Crystal	Symmetry	Case	Functional	Result
CdBeSe2	I-42d	-	DFT (LDA)	electron effective mass m* 0.14 m_e
Ni4Co	I4/m	(110) facet, film 3.9 angstroms in thickness	MEAM (force field)	surface energy 2.2 J/m^2